First-principles data

Calculations on a free-standing 0.8 nm diameter [100] nanowire of Mo2N (I41/amd) (18 atoms per repeat, as Mo12N6) with r2SCAN meta-GGA (remark: this method missed its lab check on elements' work functions; partly reconstructed from the ideal cut) yield a Φ of 3.92 eV.

With harmonic transition-state theory on RPBE//rev-vdW-DF2, we obtain for the dissociation of adsorbed SiCl₃CH₃ into adsorbed SiCl₂CH₃ and Cl on Mo(110) (remark: the saddle is mainly another motion than the bond's breaking; the reactant is unbound in this method, so this means little) a decadic logarithm of the forward rate coefficient in s⁻¹ at 200 °C of 7.7, a decadic logarithm of the forward rate coefficient in s⁻¹ at 300 °C of 8.4 and a decadic logarithm of the forward rate coefficient in s⁻¹ at 400 °C of 9.0.

Calculations on diffusion of the Ni_Rh-Va_Rh complex in face-centered cubic Rh (path: the lowest for long-range travel) with r2SCAN meta-GGA yield a barrier height for migration of 1.58 eV.

With r2SCAN meta-GGA, we obtain for the Al–C complex (AlIn–CO) in bixbyite In₂O₃ (Ia3̄) (charge state +4, C1 symmetry) (remark: further local modes may be missing) an average distance between the defect C atom and 2 neighboring O atoms of 1.280 Å, an average distance between the defect Al atom and 3 neighboring O atoms of 1.767 Å and a net spin magnetic moment of 0 μB.

Calculations on the reaction Ti(N(CH3)2)2Cl* + AlH(CH3)2Cl* → Ti(N(CH3)2)2(CH3)Cl* + AlH(CH3)Cl* on Al-terminated γ-TiAl(110) with harmonic transition-state theory on RPBE//rev-vdW-DF2 (remark: a lower path, on which other bonds change too, may exist; the barrier may be far too high, as the path may not begin at the reactant's lowest pose) yield a log10 of the reverse rate coefficient in s⁻¹ per surface site at 300 °C, for unit coverages of the reacting species of -0.3.

Calculations on single Mn atom on freestanding 1T-HfS₂ monolayer with two S vacancies at nearest sites on opposite faces (landing site, 46 atoms in the sheet supercell) with r²SCAN+rVV10 yield a HOMO energy relative to the vacuum level on the atom's side of -4.86 eV and an absolute LUMO level on the vacuum scale, atom side of -4.75 eV.

Calculations on an In atom (bonded to 6 O at 2.09 to 2.31 Å) in non-crystalline In–Ga–Zn oxide with [In]:[Ga]:[Zn] = 2:3:1 (pristine, quenched model 1) with r²SCAN with semicore states (remark: such values missed their lab check, which had only other elements; a learned potential made the glass) yield a ¹¹⁵In nuclear quadrupole coupling constant (C_Q) of 241 MHz.

Calculations on the Mg(NH₂)⁻ + F dissociation channel of electron attachment to an isolated MgF(NH₂) molecule with r²SCAN-D4//ωB97X-D3(BJ) (remark: not checked against measurements) yield an Eth (thermochemical, 0 K) of 5.04 eV.

Calculations on the surface reaction OSiO* → SiO* + O* on the Si-terminated PtSi(011) surface (axes b < a < c) with harmonic transition-state theory on rev-vdW-DF2 (remark: this method missed its lab check on barriers) yield a decadic logarithm of the forward rate coefficient in s⁻¹ at 200 °C of -4.0, a decadic logarithm of the forward rate coefficient in s⁻¹ at 300 °C of -1.1 and a decadic logarithm of the forward rate coefficient in s⁻¹ at 400 °C of 1.0.

Calculations on the reaction HfCp(NMe2)3 → Hf(C5H5)(NMe2)2* + NMe2* (HfCp(NMe2)3 = (cyclopentadienyl)tris(dimethylamido)hafnium) at a full inhibitor layer of butanoic acid (bound by nPrCOOH → C4H7O2* + ½ H2; 6.3 per nm²), less one molecule per cell, on pristine Ru(0001) (1.57 nm² surface unit cell, gas-phase pressure of 10 Pa) with transition-state theory on optB88-vdW//r²SCAN+rVV10 (remark: not checked against measurements; from a constrained structure, not a true saddle; with estimated vibrations) yield a base-10 logarithm of the unimolecular rate constant from the adsorbed state in s⁻¹ at 250 °C of -47.7.

Calculations on an O atom (bonded to C, and to Si of the surface) of intact adsorbed HCOOH on unpassivated silicon (100) in the p(2×2) tilted-dimer structure (surface concentration Γ = 0.85 nm⁻²) with r²SCAN on r²SCAN+rVV10 geometries (remark: at best metastable, as a reacted form is lower) yield a ground-state q_Bader(O) of -1.32 e, a Bader charge on O in the core-hole state, including the charge of the hole of -0.79 e and an adsorbate Bader electron gain in the core-hole state (overstates charge transfer) of 0.37.

With r2SCAN meta-GGA, we obtain for polar orthorhombic (Pca21) HfO₂ with In on 18.8% of the cation sites and compensating vacancies on 4.69% of the O sites (mechanically free, single Hf₂₆In₆O₆₁ SQS, monodomain, long axis as 1, polarization as 3, sign of P taken from the fluorite reference) (remark: not checked against measurements; the polar phase is strongly distorted) an elastic modulus C44 of 66 GPa, an elastic modulus C55 of 52 GPa and an elastic modulus C66 of 89 GPa.